| Formula | Symmetry | Theory | Bc(0 K) [mT] |
|---|---|---|---|
| SrAuIn3 | I4mm, No. 107 | derived from Eliashberg theory (on r²SCAN's linear response, with PBEsol's spin-orbit correction) | 2 |
| Sc2AsTe | R-3m, No. 166 | derived from Eliashberg theory (on r²SCAN's linear response, with PBEsol's spin-orbit correction) | 0 |
| IrTe2 | P-3m1 | derived from Eliashberg theory (on r²SCAN's linear response, with PBEsol's spin-orbit correction) | 46 |
| rock-salt YBi | Fm-3m | derived from Eliashberg theory (on r²SCAN's linear response, with PBEsol's spin-orbit correction) | 0 |
| Ba2Sb | I4/mmm | derived from Eliashberg theory (on r²SCAN's linear response, with PBEsol's spin-orbit correction) | 0 |